Simulation summary

Pt(001) on LiCl(001) (rock salt structure) | r²SCAN+rVV10 with HSE06 band edges | Schottky barrier height for electrons 4.51 eV
TiCr2 on Si(110) | r²SCAN with HSE06 band edges (remark: this method failed its lab check) | Schottky barrier height for electrons 0.42 eV | Schottky barrier height for holes 0.70 eV
orthorhombic Ni$_{2}$Si (001) deposited on tetragonal SnO (001) | r²SCAN+rVV10 with HSE06 band edges (remark: this method failed a lab check: a barrier's change between two metals on one substrate) | Schottky barrier height for electrons 0.02 eV | Schottky barrier height for holes 0.22 eV
TaN (10-11) [P-6m2] deposited on monoclinic Y$_{2}$S$_{3}$ (10-1) | r²SCAN+rVV10 with HSE06 band edges (remark: this method failed a lab check: a barrier's change between two metals on one substrate) | Schottky barrier height for electrons 0.03 eV | Schottky barrier height for holes 2.31 eV
film of Nb$_{3}$Ga on H-terminated diamond (110) | r²SCAN with HSE06 band edges (remark: this method failed its lab check) | Schottky barrier height for electrons 4.82 eV | Schottky barrier height for holes 0.47 eV
K (110)/Ta$_{2}$O$_{5}$ (100) stack | r²SCAN+rVV10 with HSE06 band edges | Schottky barrier height for electrons 0.38 eV
a-Sc$_{0.9}$Mg$_{0.1}$O$_{1.45}$ on 1L-MoTe$_{2}$ | r²SCAN with hybrid band edges (remark: a learned potential made the glass; this method failed its lab check) | conduction-band edge of Sc$_{0.9}$Mg$_{0.1}$O$_{1.45}$ above that of MoTe$_{2}$ 2.63 eV | valence-band edge of MoTe$_{2}$ above that of Sc$_{0.9}$Mg$_{0.1}$O$_{1.45}$ 1.961 eV
amorphous Al0.9Sm0.1O1.5 on GaN | r²SCAN with hybrid band edges (remark: a learned potential made the glass; this method failed a lab check: barrier for electrons; 4f levels left out) | conduction-band edge of Al$_{0.9}$Sm$_{0.1}$O$_{1.5}$ above that of GaN 2.474 eV
Fm-3m Al(100) on P63/mmc SrCuAs(10-10) | r²SCAN+rVV10 with HSE06 band edges (remark: this method failed a lab check: a barrier's change between two metals on one substrate) | Schottky barrier height for electrons 0.62 eV | Schottky barrier height for holes -0.10 eV
1L-PdS$_{2}$ contacted by Ag (100) | r²SCAN+rVV10 with HSE06 band edges (remark: this method failed a lab check: a barrier's change between two contacts, against spectra) | Schottky barrier height for electrons 0.46 eV | Schottky barrier height for holes 1.777 eV
film of NiGa on InGaAs$_{2}$ (001) | r²SCAN with HSE06 band edges (remark: this method failed a lab check: a barrier's change between two contacts on one III–V crystal; this method failed a lab check: a barrier's change between two nitrides or other such compounds on Si or Ge) | Schottky barrier height for electrons 0.08 eV | Schottky barrier height for holes 0.44 eV
WB2 on AlGaN2(000-1) | r²SCAN with HSE06 band edges (remark: this method failed its lab check) | Schottky barrier height for electrons 0.74 eV | Schottky barrier height for holes 3.45 eV